Au3InBiSb (Amm2) was studied in GAM (remark: doubtful: it includes the strain energy of another functional's geometry), where its Au3InBi2–Au3InSb2 mixing energy (Cmcm endmembers as reference) equals 1.736 meV/atom.
Within HSE06, monoclinic Au6In2Bi3Sb (Pm, #6) (remark: doubtful: it includes the strain energy of another functional's geometry) is found to have an Au3InBi2–Au3InSb2 mixing energy (Cmcm endmembers as reference) of -0.840 meV/atom.